Compound, System, Method, Remark, "Hf 4f7/2 binding energy (referenced to the vacuum level of the adsorbate-free surface, calibrated to one measured line) [eV]"
"hydroxylated monoclinic HfO2(-111), with 2.3 terminal OH, 2.3 bridging OH and 2.3 H2O per nm²", "surface Hf atom (bonded to 6 O, and to O of the adsorbate; 1.9 Å below the adsorbate-free surface's top heavy atom) beside intact adsorbed HCOOH, coverage 0.76 per nm²", PBEsol ΔSCF on r2SCAN+rVV10 geometries, "its lab check passed, but had no case like this; its calibration, in a metal, may not carry over; at best metastable, as a reacted form is lower; less sure for a transition metal in a compound", 20.82